{"compound": "a-In–Ga–Zn–O with cation ratio In:Ga:Zn = 1:4:1", "system": "In atom (bonded to 6 O; 3.10 Å from the defect) at interstitial H (charge -1; as a hydroxyl; nearest metals Ga at 2.4 Å, Ga at 2.5 Å, Ga at 2.9 Å, In at 3.1 Å and Ga at 3.3 Å)", "method": "r2SCAN", "remark": "not checked against measurements; a learned potential made the glass; metals trap two of the electrons, and in HSE06 such forms are almost never as stable as charge +1; without the cell's charged background, about 0.2 eV higher per unit of positive charge; with the core hole its sign may differ", "initial-state chemical shift of the In 1s binding energy from its mean in the defect-free film [eV]": -0.15, "initial-state indium 1s core-electron binding energy minus that of the same atom without the defect [eV]": 0.13}
{"compound": "non-crystalline InGaZnO4 formed by cooling at 3 kelvin per picosecond", "system": "In atom (bonded to 5 O; 2.27 Å from the defect) at an O vacancy (charge +2; the missing O was bonded to 1 In, 1 Ga and 1 Zn; nearest metals Ga at 2.2 Å, In at 2.3 Å, Zn at 2.3 Å, Zn at 2.7 Å and Zn at 3.2 Å)", "method": "r2SCAN", "remark": "not checked against measurements; a learned potential made the glass; without the cell's charged background, about 0.2 eV higher per unit of positive charge; with the core hole its sign may differ", "initial-state chemical shift of the In 1s binding energy from its mean in the defect-free film [eV]": 0.38, "initial-state indium 1s core-electron binding energy minus that of the same atom without the defect [eV]": 0.22}
{"compound": "a-In–Ga–Zn–O with cation ratio In:Ga:Zn = 2:2:1", "system": "In atom (bonded to 6 O; 2.70 Å from the defect) at interstitial H (charge +1; as a hydroxyl; nearest metals Zn at 2.4 Å, Zn at 2.6 Å, In at 2.7 Å, In at 2.7 Å and In at 2.8 Å)", "method": "r2SCAN", "remark": "not checked against measurements; a learned potential made the glass; without the cell's charged background, about 0.2 eV higher per unit of positive charge; with the core hole its sign may differ", "initial-state chemical shift of the In 1s binding energy from its mean in the defect-free film [eV]": 0.52, "initial-state indium 1s core-electron binding energy minus that of the same atom without the defect [eV]": 0.41}
{"compound": "amorphous InZnO_x (In/Zn = 2/1)", "system": "In atom (bonded to 4 O; to 5 O without the defect; 2.55 Å from the defect) at an O vacancy holding one H (charge +1; as H on metal; the missing O was bonded to 2 In and 2 Zn; nearest metals In at 2.1 Å, Zn at 2.2 Å, Zn at 2.6 Å, In at 2.6 Å and Zn at 3.3 Å)", "method": "r2SCAN", "remark": "not checked against measurements; a learned potential made the glass; without the cell's charged background, about 0.2 eV higher per unit of positive charge; with the core hole its sign may differ", "initial-state chemical shift of the In 1s binding energy from its mean in the defect-free film [eV]": 0.26, "initial-state indium 1s core-electron binding energy minus that of the same atom without the defect [eV]": 0.40}